formula & symmetry & system & method & remark & result & experimental value \\
\hline
β-Ga$_2$O$_3$ & C2/m, no. 12 & (1 0 0)-oriented surface, film thickness 11.9 Å & DFT-LDA & doubtful: it includes the strain energy of another functional's geometry & surface energy 0.80 J/m2 & - \\
diamond-cubic Ge & - & neutral Ge interstitial, vs. pure elements, 32 atoms/cell & r2SCAN+rVV10 & doubtful & formation energy E$_f$ 4.48 eV & - \\
Ta$_2$S$_5$ & Pmmn, no. 59 & - & GGA-PBEsol & - & mean atomic volume 25.3 A^3/atom & - \\
Sn$_4$Cu & Ccce, no. 68 & - & GGA-PBE & - & computed E$_g$ 0.00 eV & - \\
Cd4Te3Se & P-43m & - & PBEsol0 & - & computed E$_g$ 1.88 eV & - \\
W6C5 & C2/m & - & GGA-PBEsol & - & θ$_D$ from the mean sound velocity 541.7 K & - \\
SnO$_2$ & P3$_2$21, no. 154 & (0001)-oriented surface, film thickness 8.3 Å & GGA-PBEsol & - & electron affinity 5.63 eV & SnO2 (P42/mnm): electron affinity = 4.3 eV \\
RuNi2Si6 & P-3m1 & (10-10) surface, 10.0 Å film & BLYP & - & work function 4.34 eV & - \\
ordered Ga$_{0.75}$Al$_{0.25}$P & Amm2, no. 38 & Ga-site Pb (site 2 of 2), 1 out of 12 & GGA-PBEsol & doubtful: it includes the strain energy of another functional's geometry & substitution energy 2.16 eV & - \\
Ta5Ge3 & Fmmm & neutral Ta vacancy (4-fold site), 32-atom cell, Ta-rich & AM05 & doubtful: it includes the strain energy of another functional's geometry & formation energy E$_f$ 1.83 eV & - \\
NiPtGe$_2$ & Pmc2$_1$, no. 26 & - & GGA-PBE & doubtful: it includes the strain energy of another functional's geometry & E$_f$ -0.34 eV/atom & - \\
SnHfSrBaO$_6$ & I$\bar{4}$, no. 82 & - & GGA-PBEsol & doubtful & hole conductivity effective mass (directional harmonic mean) 1.415 m0 & - \\
Ag2Se & Cmcm & (100) surface, 9.2 Å film & SevenNet-0 (machine-learned potential) & - & surface energy 0.09 J/m2 & - \\
Fe2Co3Ga & P4/mmm & neutral Ga-on-Fe antisite, 24-atom cell, from the pure elements & GGA-PBEsol & - & formation energy E$_f$ -0.66 eV & - \\
ReMo$_3$S$_8$ & Cm, no. 8 & freestanding sheet, layer count 2 & DFT-LDA & - & D(E) averaged from about 0.2 eV below to about 0.2 eV above E$_F$ 0.352 states/eV per atom & - \\
C & C2/m, no. 12 & neutral single vacancy (site 1 of 2), vs. pure elements, 36 atoms/cell & PET-OMat-S (machine-learned potential) & doubtful: it includes the strain energy of another functional's geometry & formation energy E$_f$ 7.40 eV & - \\